Computed values

intermetallic Ta₆IrRh (Pm3̄) by OFR2 -> density of states within about 0.4 eV of the Fermi level 0.592 states/eV per atom
Cs₂Sr₄BiSbO₁₀ (C2/m) by mBJ -> median energy of the optical transitions 9.845 eV